Computed values

Formula  Space group  Case  Functional  Remark  Result
hexagonal Ca3Pd15Bi2  P63/mmc, #194  H in an interstitial position  r2SCAN  -  binding energy Eb of one inserted H atom 0.87 eV; volume change on inserting one H atom 3.0 Å^3; M_tot(host cell + one H atom) − M_tot(host cell) 0.00 Bohr magnetons
cubic ZrVCu4  F-43m, #216  H in an interstitial position  r2SCAN  -  binding energy Eb of one inserted H atom 0.08 eV; volume change on inserting one H atom 2.7 Å^3; M_tot(host cell + one H atom) − M_tot(host cell) -0.57 Bohr magnetons; total moment difference M_tot(host) − M_tot(host + one H atom) 0.57 Bohr magnetons
RuB  P63/mmc  interstitial H  r2SCAN  -  binding energy Eb of one inserted H atom -0.97 eV; volume change on inserting one H atom 2.9 Å^3; M_tot(host cell + one H atom) − M_tot(host cell) 0.00 Bohr magnetons
rhombohedral HfNbMoN3  R3, #146  H in an interstitial position  r2SCAN  -  binding energy Eb of one inserted H atom -1.04 eV; volume change on inserting one H atom 2.6 Å^3; M_tot(host cell + one H atom) − M_tot(host cell) 0.00 Bohr magnetons
hexagonal Nb2Co3Ge  P63/mmc, #194  H in an interstitial position  r2SCAN  -  binding energy Eb of one inserted H atom 0.01 eV; volume change on inserting one H atom 2.8 Å^3; M_tot(host cell + one H atom) − M_tot(host cell) 0.06 Bohr magnetons; total moment difference M_tot(host) − M_tot(host + one H atom) -0.06 Bohr magnetons
monoclinic V5Ni6Sn6  Cm, #8  H in an interstitial position  r2SCAN  -  binding energy Eb of one inserted H atom -0.47 eV; volume change on inserting one H atom 3.9 Å^3; M_tot(host cell + one H atom) − M_tot(host cell) 0.99 Bohr magnetons
MnBe2P2  P-4m2  interstitial H  r2SCAN  -  binding energy Eb of one inserted H atom -1.01 eV; volume change on inserting one H atom -0.1 Å^3; M_tot(host cell + one H atom) − M_tot(host cell) 1 Bohr magnetons
tetragonal Cd2ZnBeTe4  I-4, #82  H in an interstitial position  PBEsol  may include the filling of a band  binding energy Eb of one inserted H atom -1.67 eV